DFT results

compound & space group & theory & result \\
\hline
beta-NiB$_4$O$_7$ & - & r²SCAN+U & energy above hull 5 meV/atom; density 3.97 g/cm³ \\
Bi$_3$ScS$_6$ & R$\bar{3}$ & r²SCAN+rVV10 & energy above hull 62 meV/atom; cohesive energy 3.86 eV/atom; density 5.51 g/cm³; formation energy with spin-orbit coupling -0.731 eV/atom \\